Computed values

PBE+D3(BJ) gives a neutral Cu interstitial in SnPtSSe3 in P3m1 (24-atom cell) a mean density of states in a window of roughly ±0.4 eV centred on EF of 0.240 states/eV per atom.

DFT (LDA) predicts that Sn₂GeCSi₈ in #8 has a mean density of states in a window of roughly ±0.4 eV centred on EF of 0.096 states/eV per atom.

MS2 gives ThB6 in Pm-3m a mean density of states in a window of roughly ±0.4 eV centred on EF of 0.250 states/eV per atom.

vdW-DF-cx predicts that Sc₃MgC in #221 has a mean density of states in a window of roughly ±0.4 eV centred on EF of 0.989 states/eV per atom, a GH of 49.69 GPa, a Hill-averaged Young's modulus of 125.2 GPa, an elastic modulus C11 of 132.0 GPa, an elastic modulus C12 of 64.64 GPa and an elastic modulus C44 of 64.48 GPa.